Task: estimate the r2SCAN result for tetragonal Nb₄CrSb₄ in I4/m.
Answer: density 7.99 g/cm³, energy above competing phases 118 meV/atom, cohesive energy 4.58 eV/atom and states at Fermi level 0.31 per eV per atom

Task: estimate the r2SCAN result for monoclinic Si₃₉C₄₁ in Pm.
Answer: density 3.23 g/cm³, energy above competing phases 40 meV/atom and cohesive energy 6.43 eV/atom